DFT results

## TiTaSi4 (Pmma, orthorhombic), (100) surface plane, 5.3 Å film
LDA results
density of states within about 0.2 eV of the Fermi level: 0.414 states/eV per atom

## Ni2Cu5 (C2/m, monoclinic), (100) surface plane, 8.2 Å film
WC results
density of states within about 0.2 eV of the Fermi level: 0.698 states/eV per atom

## BaPtSb (P-6m2, hexagonal), (11-20) surface plane, 9.1 Å film
PBE results
density of states within about 0.2 eV of the Fermi level: 0.807 states/eV per atom

## Au3Cd (Pm-3m, cubic), (111) surface plane, 7.3 Å film
PW91 results
remark: doubtful
density of states within about 0.2 eV of the Fermi level: 0.230 states/eV per atom

## PTaC2 (P3m1), sheet, 1 layer
PBE+D3(BJ) results
density of states within about 0.2 eV of the Fermi level: 0.265 states/eV per atom

## AgIn (P3m1), (11-20) surface, 7.8 Å film
LDA results
remark: doubtful
density of states within about 0.2 eV of the Fermi level: 0.342 states/eV per atom

## WMo2C3 (P-6m2, hexagonal), (11-20) surface plane, 4.3 Å film
r2SCAN results
density of states within about 0.2 eV of the Fermi level: 0.619 states/eV per atom

## CrB-type CaSi
PBEsol results
density of states within about 0.2 eV of the Fermi level: 0.463 states/eV per atom

## NiPb3P4 (I-42m, tetragonal), (100) surface plane, 11.9 Å film
r2SCAN results
density of states within about 0.2 eV of the Fermi level: 0.348 states/eV per atom

## PdGe, (001) slab, about 10 Å thick, with Si for the outermost Ge
r²SCAN+rVV10 results
remark: doubtful
density of states within about 0.2 eV of the Fermi level: 0.538 states/eV per atom

## Th2SiGe, (010) film, about 12 Å thick (on the ordered crystal's own axes)
r2SCAN results
density of states within about 0.2 eV of the Fermi level: 0.762 states/eV per atom

## NiFe, (001) slab, about 8 Å thick ({311} on the underlying cubic axes)
r2SCAN results
density of states within about 0.2 eV of the Fermi level: 0.663 states/eV per atom
spin polarisation near the Fermi level: -58.61 %
largest spin moment on one atom: 3.103 μB

## RbHg2 (Imma), (100) surface, 10.6 Å film
r2SCAN results
density of states within about 0.2 eV of the Fermi level: 0.532 states/eV per atom

## trigonal BaSi2, (11-20) surface plane, 10.1 Å film
PBEsol results
density of states within about 0.2 eV of the Fermi level: 0.327 states/eV per atom

## Mo3Al (Immm, orthorhombic), (010) surface plane, 6.6 Å film
PBEsol results
density of states within about 0.2 eV of the Fermi level: 0.891 states/eV per atom

## VMnAlB2 (Amm2, orthorhombic)
PBE results
density of states within about 0.2 eV of the Fermi level: 0.600 states/eV per atom

## ordered CrAs0.5Sb0.5 (P-6m2, hexagonal), (11-20) surface plane, 7.6 Å film
BLYP results
density of states within about 0.2 eV of the Fermi level: 0.610 states/eV per atom
spin polarisation near the Fermi level: 55.64 %
largest spin moment on one atom: 3.266 μB

## Ru3Co (Imm2, orthorhombic)
PBE results
density of states within about 0.2 eV of the Fermi level: 1.043 states/eV per atom
mean Fermi velocity: 3.956 10⁵ m/s
spin polarisation near the Fermi level: 4.86 %
largest spin moment on one atom: 0.610 μB

## PtNiSi2 (Pmn21, orthorhombic), (100) surface plane, 3.5 Å film
revPBE results
density of states within about 0.2 eV of the Fermi level: 0.723 states/eV per atom

## C40 HfSn2
PBEsol results
density of states within about 0.2 eV of the Fermi level: 0.414 states/eV per atom

## Ti2CN (P4/mmm), (110) surface, 10.6 Å film
PBE results
density of states within about 0.2 eV of the Fermi level: 0.306 states/eV per atom

## tetragonal WSi2 (I4/mmm), (101) surface, 8.9 Å film
PBE results
density of states within about 0.2 eV of the Fermi level: 0.432 states/eV per atom

## FeNiB2 (Amm2), (010) surface, 7.0 Å film
BLYP results
density of states within about 0.2 eV of the Fermi level: 0.604 states/eV per atom
spin polarisation near the Fermi level: -19.90 %
largest spin moment on one atom: 1.801 μB

## Mg2PdZn (P4/mmm, tetragonal)
PBE results
density of states within about 0.2 eV of the Fermi level: 0.309 states/eV per atom

## Al2Cu (P-3m1, trigonal)
PBE results
density of states within about 0.2 eV of the Fermi level: 0.230 states/eV per atom
mean Fermi velocity: 10.41 10⁵ m/s

## B19 TiPt (Pmma), (100) surface, 4.6 Å film
PBE results
density of states within about 0.2 eV of the Fermi level: 1.559 states/eV per atom

## VMnC (I-4m2), (100) surface, 7.9 Å film
PW91 results
remark: doubtful
density of states within about 0.2 eV of the Fermi level: 1.028 states/eV per atom

## ordered Mg0.5Hg0.5S (P4/mmm, tetragonal), (110) surface plane, 8.1 Å film
LDA results
remark: doubtful
density of states within about 0.2 eV of the Fermi level: 0.125 states/eV per atom

## MoReS3Se (Pm)
rev-vdW-DF2 results
density of states within about 0.2 eV of the Fermi level: 0.520 states/eV per atom

## TiMoAlC (P-3m1, trigonal), (11-20) surface plane, 4.5 Å film
r2SCAN results
density of states within about 0.2 eV of the Fermi level: 0.630 states/eV per atom

## rutile-type WO2
PBEsol results
density of states within about 0.2 eV of the Fermi level: 0.299 states/eV per atom

## TiSi (Cmmm, orthorhombic), (100) surface plane, 9.1 Å film
PBE results
remark: doubtful
density of states within about 0.2 eV of the Fermi level: 0.774 states/eV per atom